| Formula | Symmetry | Case | Method | Result |
|---|---|---|---|---|
| wurtzite AlN | P63mc | +3.6% biaxial strain in the (0001) plane, other dimensions held | PBE+D4 | E(ε) − E(0) 40.01 meV per atom; mean in-plane stress (negative in compression) 16.14 GPa |
| monoclinic ordered W0.5Mo0.5N | C2/m, No. 12 | -1% strain applied along the [010] axis | PBE | E(ε) − E(0) 1.804 meV per atom; uniaxial stress (tension positive) -5.181 GPa |